## C3H5N9 in P-1, no. 2, (001)-plane biaxial strain: -1%
r²SCAN+D3(BJ) results
mean electron mass: 2.34 m_e

## C4H5IN2O in P-1, at 8 GPa
PBEsol+D3 results
remark: doubtful
mean electron mass: 1.74 m_e

## Cu2SiS2Te in Imm2, no. 44, at the lattice parameters of Cu2GeS2Te
GGA-PBEsol results
mean electron mass: 0.28 m_e

## Zr2N2O in I4/mmm, no. 139
PBEsol+U results
remark: doubtful
mean electron mass: 0.31 m_e

## Al5NPAs3 in Imm2, no. 44, at the lattice parameters of Ga5NPAs3
GGA-PBEsol results
mean electron mass: 0.16 m_e

## Sr2Sc2O5 in P4/mmm
GGA-PBEsol results
mean electron mass: 0.74 m_e

## C24H56BiI9N4 in P-1, no. 2
r²SCAN results
remark: doubtful: the cell isn't fully relaxed
mean electron mass: 6.66 m_e

## C17H15NS4 in P1
TASK results
remark: doubtful
mean electron mass: 2.78 m_e